Computed values

The neutral Zr vacancy (next to 4 Se and 2 Te) in Zr₂Ti₂Se₅Te₃ [P1] (36-site supercell) was studied in LDA, where its density of states N(E) averaged over approximately EF ± 0.4 eV equals 0.378 states/eV per atom.